First-principles data

When CH3CH(CH3)OH on Ru(0001) with preadsorbed ethylbenzene (1.3 molecules/nm²) (1.59 nm² cell, PhEt: ethylbenzene) is calculated with rev-vdW-DF2, the shortest O-Ru distance (adsorbate O, surface Ru) is 2.33 Å, the longest C–C bond in the adsorbed species is 1.52 Å and the d(C–O) in the adsorbate is 1.46 Å.

When a vacancy of Si next to interstitial Cl in diamond cubic Si (Fd-3m) (in its lowest form at each charge) is calculated with hybrid DFT (HSE06) (remark: the spin is unsure), the defect level E(+2/+1) − E_v, hydrostatic strain with ΔV/V₀ = -1.5% is 0.163 eV, the defect level E(+2/+1) − E_v, hydrostatic strain with ΔV/V₀ = +1.5% is 0.167 eV, the thermodynamic transition level (+2/+1) relative to the valence band maximum, uniaxial stress along [110] giving -1% strain, energetically preferred orientation is 0.069 eV and the thermodynamic transition level (+2/+1) relative to the valence band maximum, uniaxial stress along [110] giving +1% strain, energetically preferred orientation is 0.120 eV.

We ran PBEsol + Boltzmann transport with a constant relaxation time on BaMg2Sn2 (P4/nmm) (r2SCAN structure) (remark: the same calculation in r2SCAN missed its lab check on Hall coefficients for a constant mean free path; a component's sign depends on the scattering that is assumed; may not be converged; so anisotropic that a polycrystal's value can lie far from the mean) and found that its low-field ordinary Hall constant at 295 K for a field applied along the a direction (positive if hole-like) is 6.89 ×10⁻¹⁰ m³/C, its initial slope dρ_H/dB of the ordinary Hall resistivity at 295 K for B ∥ c (negative if electron-like) is 0.682 ×10⁻¹⁰ m³/C and its ordinary ⟨R_H⟩ (295 K, B → 0, orientation average) is 4.82 ×10⁻¹⁰ m³/C.

When W diffusing by the vacancy mechanism in hexagonal rhenium (Re) (P6_3/mmc) (on Re's site, paired with a vacancy of Re) is calculated with optB86b-vdW on r²SCAN geometries (remark: not checked against measurements), the barrier to long-range 3D migration is 1.72 eV, the energy of the highest solute–vacancy exchange transition state above the lowest-energy solute–vacancy pair is 1.12 eV and the solute–vacancy binding enthalpy at 0 K (positive when the pair is bound) is 0.09 eV.

We ran scalar-relativistic MP2 on a pair of neutral Y and Ir atoms in vacuum (lowest electronic state found, head-on collision, by centre-of-mass energy) (remark: not checked against measurements; lacks spin-orbit coupling, which matters here; far from CCSD(T), as second order isn't enough) and found that its internuclear separation at closest approach for E = 1 eV is 1.650 Å, its internuclear separation at closest approach for E = 3 eV is 1.616 Å and its internuclear separation at closest approach for E = 10 eV is 1.525 Å.

When Ti-site Re in amorphous TiN (mean over sites) is calculated with DFT (r2SCAN) (remark: not checked against measurements; a learned potential made the glass), the substitutional defect formation energy (bulk Re and bulk Ti reservoirs) is 3.41 eV.

When the gas-phase reaction SiCl3OC(CH3)(CHC(CH3)(O)) → CH3C(O)CHCCH2 + SiCl3OH is calculated with ωB97M-V//PBE0-D3(BJ) (remark: this method missed its lab check on main-group barriers), the enthalpy of activation at 298 K for a single step is 309.1 kJ mol⁻¹.

We ran rev-vdW-DF2 on gaseous Al2(C4H11N2)2(Me)4 (C4H11N2 has SMILES CC(C)(C)N[NH-]) (from the crystal with space group Pca21, 4 formula units per primitive cell, hypothetical packing copied from the Ga analogue, an ordered model of a disordered crystal) and found that its dipole moment magnitude is 0.00 D, its mean Al–C bond distance is 1.972 Å and its mean Al–N bond distance is 1.981 Å.

We ran HISS + transition-state theory with r²SCAN prefactors on V_O in a-In-Ga-O (In:Ga = 1:5) (180-atom sample no. 2) (remark: a learned potential made the glass; not checked against measurements) and found that its log10 D (cm²/s) at 100 °C, E_F at the CBM, with trapping in charge state 0 is -31.0, its log10 D (cm²/s) at 200 °C, E_F at the CBM, with trapping in charge state 0 is -24.9, its log10 D (cm²/s) at 300 °C, E_F at the CBM, with trapping in charge state 0 is -20.9 and its log10 D (cm²/s) at 400 °C, E_F at the CBM, with trapping in charge state 0 is -18.1.

When a freestanding ZrO2 membrane with (011) faces and 6 cation layers, derived from the polar oIII polymorph (Pca2_1) (polar axis c, 1×2 cell, with 1 × (O²⁻ added on the positive face and O²⁻ taken off on the negative face) per 76 Å² cell) is calculated with HSE06 on r²SCAN+rVV10 geometries (remark: not checked against measurements; the k-mesh can miss a band edge), the ionization energy at the positive polar face is 6.85 eV, the ionization potential of the negatively polarized surface is 6.52 eV, the electron affinity (positive polarization face) is 1.97 eV, the electron affinity (negative polarization face) is 1.64 eV and the calculated band-gap energy (counting any surface states) is 4.9 eV.

When an isolated pair of neutral Xe and Re atoms (lowest electronic state found, relative to the separate atoms) is calculated with scalar-relativistic r²SCAN (remark: not checked against measurements), the energy relative to the separated atoms at R = 0.9 Å is 508.2 eV, the energy relative to the separated atoms at R = 1 Å is 326.1 eV and the energy relative to the separated atoms at R = 1.1 Å is 212.9 eV.

When gaseous HBr (10 Pa in 100 Pa of N2) is calculated with unimolecular rate theory on CCSD(T)//PBE0-D3(BJ) (remark: the same calculation in ωB97M-V missed its lab check on main-group rates), the log10 of the upper limit to the total single-step unimolecular decomposition rate in s⁻¹ at 100 °C is -43.1, the log10 of the upper limit to the total single-step unimolecular decomposition rate in s⁻¹ at 200 °C is -32.6, the log10 of the upper limit to the total single-step unimolecular decomposition rate in s⁻¹ at 300 °C is -25.8 and the log10 of the upper limit to the total single-step unimolecular decomposition rate in s⁻¹ at 400 °C is -20.9.

When an isolated pair of neutral Cr and Au atoms (lowest electronic state found, spin-unrestricted) is calculated with scalar-relativistic r²SCAN, the net number of unpaired electrons at 2.2 Å is 5.

We ran rev-vdW-DF2 on RhF4/RhSi(011) (MnP-type, Si-terminated, axes b < a < c) and found that its minimum Rh(ads)-Rh(surf) bond distance is 2.62 Å, its shortest Rh-Si distance (adsorbate Rh, surface Si) is 2.89 Å, its shortest F-Rh distance (adsorbate F, surface Rh) is 2.38 Å, its shortest F-Si distance (adsorbate F, surface Si) is 1.70 Å and its longest Rh-F bond length in the adsorbate is 2.18 Å.

We ran r²SCAN on r²SCAN+rVV10 geometries on one NH3 molecule in amorphous SiOCN with 11 at.% H (Si40O40N18C10H14 model) (at one cell's bottleneck, in a ring of 8 Si, 1 C, 2 N and 5 O atoms, centred 2.03 Å from the nearest atom of the undisturbed glass, closest contact H to H 2.07 Å) (remark: not checked against measurements; the glass is a bond-switching model) and found that its overall permeation barrier along the optimal minimum-energy path (MEP) through the glass, referenced to the isolated gas species is 0.39 eV and its diffusion barrier (highest point on the lowest-barrier path through the glass, relative to the lowest-energy site) is 0.90 eV.

When Al2SiO5/GaN(0001) interface with a nearby oxygen vacancy (5.0 Å into the amorphous Al2SiO5 from interface 1, the Ga face, (0001), of GaN against Al2SiO5, total charge +1, reaction: H in the O vacancy → the vacancy + H on a nearby anion) is calculated with DFT (r2SCAN) (remark: one path at one site in one model; the products have a lower arrangement; only H's modes are counted, with one too many at the saddle; not checked against measurements), the vibrational zero-point term in the forward activation barrier for ¹H is 0.055 eV, the ZPE correction to the forward barrier (D) is 0.039 eV, the zero-point shift of the backward barrier, protium is -0.025 eV, the zero-point shift of the backward barrier, ²H is -0.018 eV, the zero-point vibrational energy (ZPVE) correction to the energy of reaction, with H is 0.080 eV and the ZPE correction to the reaction energy (D) is 0.057 eV.

When the Mn-H pair (Mn on Al's site and interstitial H) in Al (Fm-3m) (108-site supercell, 1.70 Å apart, sharing 4 host neighbours, H beside 5 Al) is calculated with PBEsol on rescaled r²SCAN geometries (remark: not checked against measurements; takes r2SCAN's k-mesh correction, which is too large for this functional; the functionals find different magnetic states; may not be converged with the k-mesh), the E_b (positive if bound) is 0.229 eV.

We ran HSE06 ΔSCF on r²SCAN+rVV10 geometries on a surface Si atom (bonded to 2 Si and Ge, and to O of the adsorbate; 0.7 Å below the adsorbate-free surface's top heavy atom) beside intact adsorbed acetic acid on adsorbate-free (100) surface of Si0.5Ge0.5 with p(2×2)-ordered tilted dimers (coverage 0.82 per nm²) (remark: one random arrangement of the alloy) and found that its Si 2p3/2 core-electron binding energy (CEBE) from the adsorbate-free substrate's vacuum level on a scale anchored to one measured line is 105.12 eV and its ΔBE(Si 2p3/2) vs. the substrate peak is 0.89 eV.

We ran rev-vdW-DF2 on an ordered monolayer of the thiol C12H23F3S (R-SH → RS* + ½ H2, R = 12,12,12-trifluorododecyl) on clean Cu(100) (3.16 molecules per nm², 1 per cell) (remark: not checked against measurements) and found that its bare-surface work function Φ_0 is 4.81 eV.

When SiMe4 adsorbed on fluorinated monoclinic HfO2(-111), with 18.3 F per nm² (coverage 0.76 per nm², intact) is calculated with r²SCAN+rVV10 (remark: the surface is metastable, as it has a lower form; a bond of the surface opens), the adsorbate charge state from Bader charge analysis (net charge, electron gain negative) is 0.06 e and the vacuum level shift ΔE_vac due to adsorption is -0.15 eV.

When the gas-phase reaction Ru(dmpd)2 + H2 → Ru(dmpd)H + Hdmpd (dmpd: 2,4-dimethylpentadienyl) is calculated with PBE0-D3(BJ) (remark: not checked against measurements), the heat of reaction at 298 K (ΔH, negative if exothermic) is 219.0 kJ mol⁻¹ and the ΔS_rxn at 298 K and 1 bar is 121 J/(mol K).

When the reaction TiCpCl3* + SiH3* → TiCpCl2* + SiH3Cl* on Si-terminated C54-TiSi2(111) is calculated with r²SCAN+rVV10//rev-vdW-DF2 (remark: the same calculation in rev-vdW-DF2 missed its lab check; only an estimate, as no saddle converged), the E_TS − E_IS, with the reactants adsorbed separately as the initial state is 0.45 eV.

We ran r²SCAN ΔSCF on r²SCAN+rVV10 geometries on a surface W atom (bonded to 10 W, and to F of the adsorbate; 0.1 Å above the adsorbate-free surface's top heavy atom; one of 2 alike) beside adsorbed atomic F on bare W(110) (coverage 0.88 per nm²) (remark: its lab check passed, but had no case like this) and found that its W 4f7/2 binding energy (referenced to the Fermi level, calibrated to one measured line) is 31.42 eV, its ΔBE(W 4f7/2) vs. the substrate peak is 0.03 eV, its initial-state part of BE(W 4f7/2) − BE(substrate W 4f7/2) is 0.19 eV and its final-state (screening) contribution to the W 4f7/2 binding energy shift from the substrate line is -0.16 eV.

We ran r²SCAN+rVV10//rev-vdW-DF2 on the reaction SiF* → F* + Si* on Mo(111) (remark: not checked against measurements) and found that its reaction energy E_rxn, non-interacting separate adsorbates is -0.52 eV.

When cubic SrHg (Pm-3m) is calculated with r²SCAN + Boltzmann transport with electron-phonon scattering (remark: this method missed its lab check on Hall coefficients for a constant mean free path; may not be converged), the ordinary low-field Hall coefficient R_H at 295 K (negative for electrons) is 0.083 ×10⁻¹⁰ m³/C and the phonon-limited Hall mobility μ_H at 295 K is 0.48 cm²/Vs.

We ran RPBE on rescaled rev-vdW-DF2 geometries on Br in place of one Nb atom 0.7 Å below the Si-terminated NbSi2(10-12) surface (Br relaxes off the site) (remark: the same calculation in rev-vdW-DF2 missed its lab check on pure metals; a host atom moved far off its site; reference state: a host atom moved far off its site) and found that its E_seg (vs. equivalent site 4.1 Å deep, negative when this site is preferred) is -5.06 eV.

When cation-codoped polar orthorhombic HfO2 containing In (3.12% of cation sites) and Nb (3.12% of cation sites) (stress-free, one quasi-random Hf30InNbO64 cell, uniform polarization reversal with the polar and spacer layers swapping roles) is calculated with DFT (LDA) (remark: not checked against measurements), the transition-state energy for polarization switching, relative to the initial polar state is 123.9 meV per formula unit, the E_reversed − E_initial (dopants fixed in place) is -0.2 meV per formula unit and the P_s along c (ΔP/2) is 56.8 μC/cm².

We ran r²SCAN+rVV10 on layered hexagonal phase of GaN containing magnesium at 12.5% and zirconium at 12.5% of the cation sites, constrained to stay flat (stress-free, one quasi-random Ga36Mg6Zr6N48 cell) and found that its effective coordination number (ECN) of N is 3.8 and its mean bond length at N sites is 1.996 Å.

When an extra V atom in amorphous Ru50Ta50 (relaxed from the largest voids, mean over sites) is calculated with PBEsol on r²SCAN geometries (remark: not checked against measurements; a learned potential made the glass), the heat of solution relative to bulk V is 0.22 eV and the solution energy at the saddle point of the lowest-barrier hop, relative to bulk V is 1.52 eV.

We ran DFT (r2SCAN) on Al at the coincidence interface of Mo(110) with TiN(001) (most stable interstitial site, one solute atom per 0.84 nm², matched at 12:10 surface cells, rotated by 26.2°, TiN strained by -1.9% and -4.1%) (remark: not checked against measurements; an idealized interface, with no sites tried inside the TiN) and found that its energy change on moving the solute from a substitutional site in bulk Mo to the segregation site is 0.08 eV.

When the reaction O-H* + MoOCl4 → O-MoOCl3* + HCl on Cu2O(100) with 5.6 bridging OH per nm² (a model of copper's native oxide) (1.43 nm² cell) is calculated with optB88-vdW//r²SCAN+rVV10 (remark: r2SCAN+rVV10 missed its lab check on barriers; a spin crossing wasn't calculated; an electron probably moves on adsorption), the activation barrier from the adsorbed state is 0.65 eV.

When a pair of neutral F and Se atoms in vacuum (lowest electronic state found, classical scattering by the repulsive part of the potential, by centre-of-mass energy) is calculated with scalar-relativistic LDA (remark: not checked against measurements), the transport cross-section σ_tr at E = 100 eV is 2.55 Å², the transport cross-section σ_tr at E = 300 eV is 1.57 Å², the transport cross-section σ_tr at E = 1000 eV is 0.749 Å² and the transport cross-section σ_tr at E = 3000 eV is 0.338 Å².